DFT results

Cl substituting for Al at the Σ3 (112)[1-10] symmetric tilt grain boundary in CsCl-type RuAl, substituting on the most open Al site, one solute atom per 0.87 nm² by r²SCAN (remark: not checked against measurements; the host has moments that may be an artifact) -> segregation energy relative to a substitutional site in bulk RuAl (negative = favorable segregation) -0.07 eV